Simulation summary

orthorhombic thallous chloride in Cmcm, Te substitutional on Cl, substitution level 1/12
functional: LDA
remark: doubtful: it includes the strain energy of another functional's geometry
energy of substitution: 2.9 eV

CuAlSiSe4 in C2, Ag substituting for Cu, 1 in 6
functional: PBEsol
remark: doubtful: it includes the strain energy of another functional's geometry
energy of substitution: 0.2 eV

cubic Mo<sub>7</sub>W in Im-3m, Ta substitutional on W, substitution level 1/4
functional: PET-MAD-S 1.6 (machine-learned potential)
energy of substitution: -0.5 eV

tetragonal HZO in P-4m2, Ti substitutional on Zr, substitution level 1/4
functional: RPBE
remark: doubtful: it includes the strain energy of another functional's geometry
energy of substitution: 1.4 eV